{"compound": "(10-10)-oriented Al3MnSc3Si2 surface", "space_group": "P-62m, #189", "system": "film thickness 11.4 Å", "method": "HSE06", "remark": "not the ground state", "density of states N(E) averaged over approximately E_F ± 0.2 eV [states/eV per atom]": 0.331, "electron spin polarization in an energy window around E_F [%]": -41.00, "maximum spin magnetic moment on a single atom [μB]": 3.531}
{"compound": "(111)-oriented Co8N surface", "space_group": "Fm-3m, #225", "system": "film thickness 4.1 Å", "method": "r2SCAN", "density of states N(E) averaged over approximately E_F ± 0.2 eV [states/eV per atom]": 0.826, "maximum spin magnetic moment on a single atom [μB]": 2.110}
{"compound": "(100)-oriented Sn2Al2Sr3 surface", "space_group": "Immm, #71", "system": "film thickness 6.7 Å", "method": "PBEsol", "density of states N(E) averaged over approximately E_F ± 0.2 eV [states/eV per atom]": 0.783}
{"compound": "(101)-oriented InCo2Nb2 surface", "space_group": "P4/mbm, #127", "system": "film thickness 8.4 Å", "method": "MS-B86bl", "density of states N(E) averaged over approximately E_F ± 0.2 eV [states/eV per atom]": 0.817}
{"compound": "(110)-oriented RhCaN surface", "space_group": "P4/mmm, #123", "system": "film thickness 12.6 Å", "method": "r2SCAN", "density of states N(E) averaged over approximately E_F ± 0.2 eV [states/eV per atom]": 0.371}
{"compound": "HfMoN2", "space_group": "Pnma", "system": "(100) surface, 13.6 Å film", "method": "r2SCAN", "density of states N(E) averaged over approximately E_F ± 0.2 eV [states/eV per atom]": 0.305}
{"compound": "In3Mg2Ca3", "space_group": "Immm, #71", "method": "LDA", "density of states N(E) averaged over approximately E_F ± 0.2 eV [states/eV per atom]": 0.440}
{"compound": "AlAuTa2", "space_group": "P4mm, #99", "method": "r2SCAN", "density of states N(E) averaged over approximately E_F ± 0.2 eV [states/eV per atom]": 0.494, "average Fermi velocity [10⁵ m/s]": 4.100}
{"compound": "AlZn2MgCa", "space_group": "I-4m2, #119", "method": "HSE06", "density of states N(E) averaged over approximately E_F ± 0.2 eV [states/eV per atom]": 0.425}
{"compound": "Au4Fe", "system": "(101)-oriented slab, thickness ≈ 8 Å, indexed as {551} in the underlying cubic cell, Hg substituted for the outermost Au", "method": "LDA", "density of states N(E) averaged over approximately E_F ± 0.2 eV [states/eV per atom]": 0.733, "electron spin polarization in an energy window around E_F [%]": -55.44, "maximum spin magnetic moment on a single atom [μB]": 2.905}
{"compound": "IrCoNi2Al4", "space_group": "I4mm", "method": "PBEsol", "density of states N(E) averaged over approximately E_F ± 0.2 eV [states/eV per atom]": 0.548, "G_VRH [GPa]": 68.51, "Hill-averaged Young's modulus [GPa]": 183.8, "c11 [GPa]": 321.3, "c12 [GPa]": 75.63, "c13 [GPa]": 181.6}
{"compound": "SmTl", "space_group": "Pm-3m", "system": "(110) surface, 5.5 Å film", "method": "PBEsol", "density of states N(E) averaged over approximately E_F ± 0.2 eV [states/eV per atom]": 5.676, "electron spin polarization in an energy window around E_F [%]": 88.49, "maximum spin magnetic moment on a single atom [μB]": 5.821}